DFT results

Pca2₁ ZrO2 with La on 6.25% and Ta on 6.25% of the cation sites, stress-free, Zr28La2Ta2O64 SQS supercell, one configuration / r2SCAN+rVV10 (remark: not checked against measurements) / a lattice parameter: 5.290 Å / b-axis lattice constant: 5.097 Å / c: 5.114 Å
SiH3Br(ads) → SiH3(ads) + Br(ads) on Si-terminated TaSi2(10-12) / r2SCAN+rVV10//rev-vdW-DF2 (remark: the same calculation in rev-vdW-DF2 missed its lab check; it probably has a faster way to split) / E_a from the adsorbed reactant: 0.32 eV / transition-state energy relative to the gas-phase reactant: -0.03 eV
substitutional F at the O site in an amorphous SiO2 stack between Mo(110) electrodes with 1.8 extra O/nm², in a-SiO2, 9.1 Å from the outermost atomic plane of the electrode at interface 1, coordinated by 2 Si, 8.9×10¹³ cm⁻² / HSE06 (remark: one site in one model; another charge is nearly as low) / formal charge state of the defect at the electrode's E_F: 1 e / Bader charge transfer from defect to electrode, in electrons gained by the electrode: 0.39 / shortest bond length of the F atom, to Si: 1.72 Å / Bader effective charge of the F atom (negative = electrons gained): -0.90 e
gas-phase dissociative ionization e⁻ + GaBr3(SMe2) → GaBr3⁺ + Me2S + 2 e⁻ / r2SCAN-D4//ωB97X-D3(BJ) (remark: not checked against measurements) / 0 K thermochemical threshold energy: 11.34 eV
α-cristobalite SiO2(101) slab with single (Q3) silanols at a coverage of 4.9 nm⁻², C atom (in C8H19N2OW; bonded to N and 3 C; one of 2 alike) of the adsorbed product of the step O-W(NtBu)2(NMe2)* + H2O → O-W(NtBu)2(OH)* + HNMe2 (earlier: W(NtBu)2(NMe2)2 binds at O-H and loses NMe2 as HNMe2), coverage = 0.61/nm2 / PBEsol ΔSCF on r2SCAN+rVV10 geometries (remark: its lab check passed, but had no case like this; the product may have lower forms) / C 1s core-electron binding energy (CEBE) from the adsorbate-free substrate's vacuum level on a scale anchored to one measured line: 291.23 eV
a-InZnO (In:Zn = 2:1), In atom (bonded to 5 O and 1 H; to 5 O without the defect; 1.92 Å from the defect) at interstitial H (charge -1; as H on metal; nearest metals In at 1.9 Å, In at 1.9 Å, In at 3.0 Å, In at 3.1 Å and In at 3.4 Å) / LAK on r2SCAN geometries (remark: such values missed their lab check, which had only other elements; a learned potential made the glass; the structure isn't a minimum in HSE06; usually not the lowest form at this charge) / quadrupole coupling constant C_Q of ¹¹⁵In: 256 MHz
vapor-phase conversion of MoCl5 to Mo(CH3N(CH3)NH)Cl4 by protonolysis with (CH3)2NNH2 (byproduct HCl) / transition-state theory with Eckart tunneling on ωB97M-V//ωB97X-D3(BJ) (remark: this method missed its lab check on rates; overstated, as the saddle lies below the reactants) / log10 of the reaction efficiency k/k_coll at 100 °C in the high-pressure limit: -0.5 / log10 of the reaction efficiency k/k_coll at 200 °C in the high-pressure limit: -1.7 / log10 of the reaction efficiency k/k_coll at 300 °C in the high-pressure limit: -2.5 / log10 of the reaction efficiency k/k_coll at 400 °C in the high-pressure limit: -3.1
Cu2O(100) surface bearing 5.6 bridging OH groups per nm², representing the native oxide of copper, reaction O-H* + HfCl4 → O-HfCl3* + HCl at a full inhibitor layer of 3-hexyne (bound by hexyne + H* → C6H11*; 2.8 per nm²), 1.43 nm² periodic slab, gas held at 10 Pa / transition-state theory on r2SCAN+rVV10 (remark: not checked against measurements; a higher saddle may lie on the way; an unconfirmed saddle; the rate leaves out the wait in a deeper state, so may be far too fast; with estimated vibrations) / log10 of the attempt frequency for reaction from the adsorbed state in s⁻¹ at 250 °C: 13.1 / log10 of the reaction probability at 250 °C: 0.0